DFT results

When Cs2CO3 (P21/c) is calculated with DFT (r2SCAN), the rms displacement along one axis at 0 K (Cs) is 0.051 Å, the rms displacement along one axis at 0 K (C) is 0.062 Å and the rms displacement along one axis at 0 K (O) is 0.083 Å.

When orthorhombic Ti2CaO5 (Pmmn) is calculated with DFT (r2SCAN), the electron Frohlich coupling is 2.80, the electron polaron binding is 225 meV, the electron polaron mass is 2.8 m_e and the mean longitudinal polar phonon is 79 meV.

When SrZnOTe (P63mc) is calculated with DFT (r2SCAN), the nearest neighbours (Zn–O) is 1.89 Å, the nearest neighbours (Sr–O) is 2.48 Å and the nearest neighbours (Zn–Te) is 2.65 Å.

When tetragonal MnBa2O3F (P4/nmm) is calculated with r²SCAN+U, the vibrational free energy (50 K) is 43 meV/atom, the vibrational free energy (100 K) is 40 meV/atom, the vibrational free energy (200 K) is 26 meV/atom, the vibrational free energy (298 K) is 2 meV/atom, the vibrational free energy (600 K) is -112 meV/atom and the vibrational free energy (1000 K) is -322 meV/atom.